First-principles data

Compound	Space group	Functional	Heat of formation [eV per atom]
ZrVSbO7	P21	r2SCAN+rVV10	-2.54
AuSn2SiAs3	Pc	r2SCAN+rVV10	-0.08
ErFe3N4	Cm	DFT-r2SCAN	-0.55
V3In2Sn5	Amm2	DFT-r2SCAN	-0.06